According to HSE06, interstitial Zn in 2H-WSe2 (space group P63/mmc) has a distance from the Zn atom to its nearest neighbour, Se (charge 0) of 2.59 Å.

According to r2SCAN+rVV10, interstitial Zn in wurtzite CdSe (space group P63mc) (remark: the guest may have taken a host atom's site) has a distance from the Zn atom to its nearest neighbour, Se (charge +2) of 2.39 Å.

According to DD-RSH-CAM, zinc substituting for arsenic in monoclinic As2Se3 (space group P21/c, No. 14) (site 4e (3 × Se, mean bond length 2.42 Å)) (remark: this charge state isn't settled) has a distance from the Zn atom to its nearest neighbour, Se (charge +3) of 2.50 Å, a displacement of the Zn atom from the lattice site (charge +3) of 2.35 Å, a distance from the Zn atom to its nearest neighbour, Se (charge +1) of 2.39 Å, a displacement of the Zn atom from the lattice site (charge +1) of 1.25 Å, a distance from the Zn atom to its nearest neighbour, Se (charge -1) of 2.44 Å and a displacement of the Zn atom from the lattice site (charge -1) of 0.55 Å.